Simulation summary

| Compound | System | Theory | Remark | Result |
|---|---|---|---|---|
| α-cristobalite SiO2(101) with 4.9 single silanols per nm² | etch step (*O)3SiF + MeOH(g) → (*O)2SiF(OCH3) + *OH (MeOH breaking the Si-O back bond), 1.63 nm² cell | HSE06-D3(BJ)//r²SCAN+rVV10 | not checked against measurements | adsorption energy of the pre-reaction complex (negative if exothermic) -0.71 eV; reaction energy from separated reactants to product 0.47 eV; reaction energy E$_{rxn}$ of product formation at the best site located, referenced to infinitely separated reactants -0.13 eV |
| Si(111) capped by a monolayer of F, one on each topmost Si | etch step (*Si)3Si• + CH2F2(g) → (*Si)3SiF + CH2F(g) (the dangling bond taking F from CH2F2), 1.15 nm² cell | r²SCAN+rVV10 | not checked against measurements | adsorption energy of the unreacted molecule (negative = exothermic) -0.26 eV; energy change of reaction, separated reactants to products after desorption -0.58 eV; reaction energy from the separated reactants to the adsorbed products, before desorption -0.70 eV; energy of the desorbed gaseous product relative to its adsorbed state 0.12 eV |
| Cl-covered Si(001)-2×1 | reaction GeCl2(g) + Cl* → GeCl3* (insertion in a surface bond) at a surface Ge atom next to Si, 2.36 nm² cell | RPBE//r²SCAN+rVV10 | not checked against measurements | energy of adsorption of the unreacted species (exothermic taken as negative) 0.15 eV; reaction energy relative to the separated reactants 0.65 eV |
| m-ZrO$_2$($\bar{1}$11), clean surface | etch step *ZrF + HF(g) → *ZrF-F + H (on 1 O) (HF splitting its H-F bond; once the site has reacted with 1 HF), 1.33 nm² cell | ωB97M-V//r²SCAN+rVV10 | not checked against measurements | adsorption energy of the unreacted molecule (negative = exothermic) -1.18 eV; reaction energy from the separated reactants to the product -1.51 eV |
| Ge(111) capped by a monolayer of Cl, one on each topmost Ge | etch step (*Ge)2GeCl2 + HCl(g) → (*Ge)GeCl3 + *GeH (HCl breaking the Ge-Ge back bond; once the site has reacted with 1 HCl), 1.25 nm² cell | RPBE//r²SCAN+rVV10 | not checked against measurements; includes the strain of a crowded layer | adsorption energy of the unreacted molecule (negative = exothermic) 0.04 eV; reaction energy ΔE = E(product) − E(separated reactants), most favorable site found 0.86 eV |
| β-Si3N4(0001) with 6.0 NH2 and 6.0 NH per nm² | etch step (*N)2(*NH)SiF + HF(g) → (*N)2SiF2···*NH2 (HF adding across the Si-N back bond (to *NH); biaxially strained by +4%), 1.62 nm² cell | HSE06-D3(BJ)//r²SCAN+rVV10 | not checked against measurements | adsorption energy of the pre-reaction complex (negative if exothermic) -0.66 eV; reaction energy from separated reactants to product 0.19 eV; reaction energy E$_{rxn}$ of product formation at the best site located, referenced to infinitely separated reactants 0.07 eV |